Calculated properties

monoclinic Zn₄SSeTe₂(0 1 0) (Cm), 10.4-Å-thick slab | HSE06@PBE | E_vac − E_CBM 3.47 eV